{"compound": "amorphous Ga-Zn oxide (Ga:Zn = 1:1)", "system": "O atom (neighbours Ga at 1.82 Å (which has 4 O), Zn at 1.89 Å (3 O), Ga at 1.89 Å (4 O); 2.89 Å from the defect) at an O vacancy (charge +2; the missing O was bonded to 2 Ga and 2 Zn; nearest metals Ga at 1.9 Å, Zn at 2.2 Å, Zn at 2.3 Å, Ga at 3.3 Å and Zn at 3.6 Å)", "method": "r2SCAN with half a core hole", "remark": "such values missed their lab check; a learned potential made the glass; includes a lasting rearrangement of the glass", "O K-edge XANES onset shift (same atom, with defect minus without) [eV]": -0.08, "O K-edge XAS centroid shift vs. the same atom in the defect-free structure [eV]": -0.25}
{"compound": "a-InGaZnO (In:Ga:Zn = 3:2:1)", "system": "O atom (neighbours Ga at 1.81 Å (which has 4 O), In at 2.07 Å (5 O), In at 2.13 Å (6 O); 3.73 Å from the defect) at an O vacancy (charge 0; the missing O was bonded to 2 In, 1 Ga and 1 Zn; nearest metals Ga at 1.5 Å, In at 2.1 Å, In at 2.6 Å, Zn at 2.9 Å and Zn at 3.0 Å)", "method": "r2SCAN with half a core hole", "remark": "such values missed their lab check; a learned potential made the glass", "O K-edge XANES onset shift (same atom, with defect minus without) [eV]": -0.19, "O K-edge XAS centroid shift vs. the same atom in the defect-free structure [eV]": 0.23}
{"compound": "Ga-Zn-O in the amorphous phase (Ga:Zn at. ratio 2:1)", "system": "O atom (neighbours Ga at 1.87 Å (which has 4 O), Ga at 1.90 Å (4 O), Ga at 1.91 Å (4 O); 2.51 Å from the defect) at an O vacancy (charge 0; the missing O was bonded to 2 Ga and 1 Zn; nearest metals Ga at 1.6 Å, Zn at 1.8 Å, Ga at 2.3 Å, Ga at 2.5 Å and Zn at 3.4 Å)", "method": "r2SCAN with half a core hole", "remark": "such values missed their lab check; a learned potential made the glass", "O K-edge XANES onset shift (same atom, with defect minus without) [eV]": 0.18, "O K-edge XAS centroid shift vs. the same atom in the defect-free structure [eV]": -0.33}
{"compound": "a-InGaZnO (In:Ga:Zn = 4:1:1)", "system": "O atom (of those within 4 Å) whose 1s level changes most at an O vacancy (charge +2)", "method": "r2SCAN with a full core hole", "remark": "such values missed their lab check; a learned potential made the glass; some sites include a lasting rearrangement of the glass", "average defect-induced shift in the oxygen K-edge absorption onset over 31 sites, each referenced to the same atom without the defect [eV]": -0.22, "chemical shift of the O K absorption edge onset relative to the same atom with no defect (bottom of the range over 31 sites) [eV]": -1.38, "ΔE_onset (O K-edge XAS, same atom with defect minus without, max over 31 sites) [eV]": 0.40, "variability (1 SD) of the O K-edge absorption threshold shift across 31 sites [eV]": 0.34, "O K-edge onset shift relative to the same atom without the defect, averaged over the 5 sites bonded to 2 In and 1 Ga [eV]": -0.21, "O K-edge NEXAFS onset shift from the defect-free reference at the same atom, averaged over 4 sites with 2 In, 1 Ga and 1 Zn nearest neighbors [eV]": -0.24}
{"compound": "amorphous InGaZnO4 (cooled at 3 K/ps)", "system": "O atom (neighbours In at 2.03 Å (which has 5 O), In at 2.13 Å (5 O), In at 2.20 Å (6 O); 2.76 Å from the defect) at an O vacancy (charge +2; the missing O was bonded to 1 In and 1 Ga; nearest metals In at 2.3 Å, Zn at 2.9 Å, Ga at 3.1 Å, In at 3.2 Å and In at 3.3 Å)", "method": "r2SCAN with a full core hole", "remark": "such values missed their lab check; a learned potential made the glass; includes a lasting rearrangement of the glass", "O K-edge XANES onset shift (same atom, with defect minus without) [eV]": -1.34, "O K-edge XAS centroid shift vs. the same atom in the defect-free structure [eV]": -0.13}